- ZrNi4In (F-43m): r²SCAN saturation magnetization 0.033 T, Fermi-level spin polarization 19 %
- Rb2SrUTe4 (P2/m): r2SCAN+rVV10 saturation magnetization 0.074 T
- Cu2FeV3(PO4)6 (No. 1): r2SCAN+U saturation magnetization 0.14 T, Fermi-level spin polarization -100 %
- Cr4Ni15Ga (P4/mmm): r²SCAN saturation magnetization 0.42 T, Fermi-level spin polarization 89 %
- Y2Sc (I4/mmm): r²SCAN saturation magnetization 0.085 T, Fermi-level spin polarization 36 %
- Ca2NiIr4Ge3 (No. 115): r²SCAN saturation magnetization 0.020 T, Fermi-level spin polarization -14 %
- RbIn2NpBr6 (No. 146): r2SCAN+rVV10 saturation magnetization 0.12 T
- Ti3CoAl3Ge2 (No. 189): r²SCAN saturation magnetization 0.17 T, Fermi-level spin polarization 4 %
- TiCrB4 (No. 191): r²SCAN saturation magnetization 0.47 T, Fermi-level spin polarization 61 %
- Co4Pt3 (I4/mmm): r²SCAN saturation magnetization 1.14 T, Fermi-level spin polarization -59 %
- Cs3Pu2Br7 (No. 65): r2SCAN+rVV10 saturation magnetization 0.29 T, Fermi-level spin polarization 94 %
- KEu2Br6 (No. 162): r2SCAN+rVV10 saturation magnetization 0.45 T, Fermi-level spin polarization 100 %